Simulation summary

transition-state theory on optB88-vdW//r²SCAN+rVV10 predicts that triisobutylaluminium adsorbed on a full inhibitor layer of aniline (bound by aniline → C6H6N* + ½ H2; 5.4 per nm²) on Cu (111), bare (1.48 nm² supercell, gas pressure 10 Pa) (remark: not checked against measurements; with estimated vibrations) has a lg θ_eq for molecular adsorption at 250 °C, with no reactions considered of -7.2. transition-state theory on ωB97M-V//r²SCAN+rVV10 gives the reaction N-H* + Ru(EtCp)2 → N-Ru(EtCp)* + EtCpH (Ru(EtCp)2 = bis(ethylcyclopentadienyl)ruthenium) at a full inhibitor layer of octylphosphonic acid (bound by OctPO3H2 + NH2* → PC8H18O3* + NH3; 4.3 per nm²) on amorphous Si3N4 with 4.3 NH2 and 4.3 NH per 100 Å² of surface (1.16 nm² supercell, gas pressure 10 Pa) (remark: not checked against measurements; from a constrained structure, not a true saddle; its edge-sharing tetrahedra may be unusually reactive; one patch of a glass that a learned potential made; other bonds change too; the slab has a lower form; with estimated vibrations) a log10(k/s⁻¹) from the adsorbed state at 250 °C of -63.4. transition-state theory on rev-vdW-DF2//r²SCAN+rVV10 gives the reaction AlEt3 → AlEt2* + Et* (AlEt3 = triethylaluminium) at a full inhibitor layer of butanethiol (bound by BuSH → C4H9S* + ½ H2; 5.7 per nm²) on Ru (0001), bare (1.57 nm² supercell, gas pressure 10 Pa) (remark: not checked against measurements; from a constrained structure, not a true saddle; the final products' energy is unknown; the inhibitors move aside, over an unknown barrier; with estimated vibrations) a lg(r_net / s⁻¹) per site, competing pathways excluded, T = 150 °C of -42.6, a lg(r_net / s⁻¹) per site, competing pathways excluded, T = 250 °C of -35.0 and a lg(r_net / s⁻¹) per site, competing pathways excluded, T = 350 °C of -29.8. transition-state theory on optB88-vdW//r²SCAN+rVV10 gives the reaction [C2H3O2]* + HfCl4 → Cl* + [C2H3O2]HfCl3* at a full inhibitor layer of acetic acid (bound by AcOH → C2H3O2* + ½ H2; 5.2 per nm²) on bare cubic TaN(100), distorted (1.54 nm² supercell, gas pressure 10 Pa) (remark: not checked against measurements; in the adsorbed product the ligand only bridges to the surface; the ideal slab's distortion is peculiar to this cell; with estimated vibrations) a log10 of the backward rate constant (s⁻¹) at 250 °C of -0.3. rev-vdW-DF2//r²SCAN+rVV10 predicts that the reaction Si-H* + Ru(dmbd)(CO)3 → Si-Ru(CO)3(dmbd·H)* (Ru(dmbd)(CO)3 = tricarbonyl(2,3-dimethylbutadiene)ruthenium) on (2×1)-reconstructed Si(100) with each dimer capped by one OH and one H (OH groups all on the same side of the row) (supercell area of 1.18 nm²) (remark: r2SCAN+rVV10 missed its lab check on barriers; the saddle may be that of another motion) has an energy barrier with respect to the adsorbed state of 1.42 eV and a transition-state energy relative to the separated reactants of 0.79 eV. optB88-vdW//r²SCAN+rVV10 gives the reaction SiH3(NiPr2) → SiH3* + NiPr2* (SiH3(NiPr2) = (diisopropylamino)silane) at a full inhibitor layer of aniline (bound by aniline → C6H6N* + ½ H2; 2.7 per nm²) on W (110), bare (supercell area of 1.48 nm²) (remark: not checked against measurements; from a constrained structure, not a true saddle; the inhibitors move aside, over an unknown barrier) a transition-state energy relative to the separated reactants of 1.71 eV, an energy barrier with respect to the adsorbed state of 3.24 eV and a shift of the transition-state energy by the inhibitor, inhibited less uninhibited surface, each at its best site of 4.12 eV. transition-state theory on HSE06-D3(BJ)//r²SCAN+rVV10 predicts that HfCl4 adsorbed on a full inhibitor layer of butanoic acid (bound by nPrCOOH + OH* → C4H7O2* + H2O; 5.0 per nm²) on amorphous HfO2 with 6.7×10¹⁴ OH/cm² (1.19 nm² supercell, gas pressure 10 Pa) (remark: not checked against measurements; one patch of a glass that a learned potential made; with estimated vibrations) has a lg θ_eq for molecular adsorption at 250 °C, with no reactions considered of -8.1. HSE06-D3(BJ)//r²SCAN+rVV10 predicts that HfCl4 adsorbed on a full inhibitor layer of (dimethylamino)trimethylsilane (bound by SiMe3(NMe2) + H* → SiC3H9* + C2H7N; 2.5 per nm²) on α-cristobalite SiO2(101) with 4.9 Q³ silanols per nm² (supercell area of 1.63 nm²) (remark: not checked against measurements) has a molecular adsorption energy (negative if bound) of -0.50 eV. r²SCAN+rVV10 predicts that the reaction N-H* + Ru(PhEt)(Et-chd) → N-Ru(Et-chd)(PhEt·H)* (Ru(PhEt)(Et-chd) = (1-ethyl-1,4-cyclohexadiene)(ethylbenzene)ruthenium) on amorphous Si2N2O surface model with NH2, OH and NH groups at respective areal densities of 1.7, 3.4 and 3.4 nm⁻² (supercell area of 1.18 nm²) (remark: this method missed its lab check on barriers; a lower path may exist; crowded by its periodic images; its edge-sharing tetrahedra may be unusually reactive; one patch of a glass that a learned potential made; the slab has a lower form) has an energy barrier with respect to the adsorbed state of 2.05 eV and a transition-state energy relative to the separated reactants of 1.07 eV. transition-state theory on rev-vdW-DF2//r²SCAN+rVV10 gives the reaction MoO2Cl2 → MoO2Cl* + Cl* at a full inhibitor layer of benzoic acid (bound by PhCOOH → C7H5O2* + ½ H2; 2.0 per nm²), less one molecule per cell, on Mo (110), bare (1.54 nm² supercell, gas pressure 10 Pa) (remark: not checked against measurements; the product can fall back, so it assumes a further step that takes 1 s; with estimated vibrations) a lg(r_net / s⁻¹) per site, competing pathways excluded, T = 250 °C of 0.2, a lg(r_net / s⁻¹) per site, competing pathways excluded, T = 400 °C of 0.2 and a lg(r_net / s⁻¹) per site, competing pathways excluded, T = 550 °C of 0.2. transition-state theory on rev-vdW-DF2//r²SCAN+rVV10 predicts that the reaction [C8H17O3P]H* + Ru(EtCp)2 → [C8H17O3P]Ru(EtCp)* + EtCpH (Ru(EtCp)2 = bis(ethylcyclopentadienyl)ruthenium) at a full inhibitor layer of octylphosphonic acid (bound by OctPO3H2 → PC8H18O3* + ½ H2; 5.0 per nm²) on TiN(100) (clean surface) (1.78 nm² supercell, gas pressure 10 Pa) (remark: not checked against measurements; from a constrained structure, not a true saddle; its electronic state is in doubt; with estimated vibrations) has a log10(k/s⁻¹) from the adsorbed state at 250 °C of -66.2. HSE06-D3(BJ)//r²SCAN+rVV10 gives tetrakis(dimethylamido)hafnium adsorbed on a full inhibitor layer of bis(dimethylamino)dimethylsilane (bound by SiMe2(NMe2)2 + H* → SiC4H12N* + C2H7N; 2.8 per nm²) on wz-CoO(0001) with 5.7 bridging OH nm⁻², as a model of the native oxide on cobalt (supercell area of 1.40 nm²) (remark: not checked against measurements) a molecular adsorption energy (negative if bound) of -0.67 eV. r²SCAN+rVV10 gives the reaction Ge-H* + Si3H8 → Ge-SiH3* + SiH3(SiH3) on Si0.5Ge0.5(100)-(2×1) slab with one H adsorbed on each atom of the surface dimers (supercell area of 1.22 nm²) (remark: not checked against measurements; one random arrangement of the alloy) a ΔE, separated reactants → adsorbed products of -0.57 eV, a reaction energy to the fully separated products, referenced to the separated reactants of -0.35 eV and a desorption energy of the gaseous by-product of 0.22 eV. transition-state theory on optB88-vdW//r²SCAN+rVV10 gives MoCl5 adsorbed on a full inhibitor layer of (dimethylamino)trimethylsilane (bound by SiMe3(NMe2) → SiC5H14N* + ½ H2; 1.9 per nm²) on bare Ir(111) (1.59 nm² cell, gas at 10 Pa) (remark: not checked against measurements; it binds more strongly between the inhibitors; the adsorbed precursor is ionized, so this holds only at about one per cell; with estimated vibrations) a lg θ_eq for molecular adsorption at 400 °C, with no reactions considered of -1.8. transition-state theory on r²SCAN+rVV10 predicts that the reaction MoF5* + H2 → MoHF4* + HF on Cu2O(100) with 5.6 bridging OH per nm² (a model of copper's native oxide), carrying the product of O-H* + MoF6 → O-MoF5* + HF (1.43 nm² cell, gas at 10 Pa) (remark: not checked against measurements; a lower path may exist; a spin crossing wasn't calculated; the precursor's own reaction is doubtful; the saddle covers only part of the step) has an Arrhenius E_a of the reaction from the adsorbed state at 250 °C of 1.14 eV, a log10(A / s⁻¹) for the reaction from the adsorbed state at 250 °C of 10.8, a log10(k/s⁻¹) from the adsorbed state at 250 °C of -0.2, a log10 of the backward rate constant (s⁻¹) at 250 °C of 11.1 and a log10 of the reactive sticking coefficient at 250 °C of -15.2. transition-state theory on HSE06-D3(BJ)//r²SCAN+rVV10 predicts that the reaction Ru(C5H5)Et(CO)* + H2 → RuHEt(CO)* + CpH on AlN(0001), with NH2 on three in four of the top Al atoms and NH3 on the rest, carrying the product of RuCpEt(CO)2 → Ru(C5H5)Et(CO)* + CO (1.00 nm² cell, gas at 10 Pa) (remark: not checked against measurements; the polar slab has an unscreened field; the precursor's own reaction is doubtful; with estimated vibrations) has a log10(k/s⁻¹) from the adsorbed state at 250 °C of 1.1. r²SCAN+rVV10 predicts that the reaction Ru(C6H6)(chd·H)* + H2 → RuH(C6H6)* + chd·H2 on a-Al2O3/O-Ru(C6H6)(chd·H)* with 7.2 OH nm⁻², formed via O-H* + Ru(C6H6)(chd) → O-Ru(C6H6)(chd·H)* (supercell area of 1.11 nm²) (remark: one patch of a glass that a learned potential made; the slab has a lower form) has a length of the new Ru-H bond in the product of 1.55 Å. transition-state theory on ωB97M-V//r²SCAN+rVV10 predicts that the reaction O-[C5H13O2Si]* + HfCl4 → O-HfCl3* + [C5H13O2Si]Cl* at a full inhibitor layer of trimethoxy(propyl)silane (bound by Si(nPr)(OMe)3 + H* → SiC5H13O2* + CH4O; 2.0 per nm²) on amorphous TiO2 with 4.1×10¹⁴ OH/cm² (1.46 nm² supercell, gas pressure 10 Pa) (remark: not checked against measurements; from a constrained structure, not a true saddle; one patch of a glass that a learned potential made; the top may be a constrained point on the way into the layer; with estimated vibrations) has a log10(k/s⁻¹) from the adsorbed state at 250 °C of 1.6.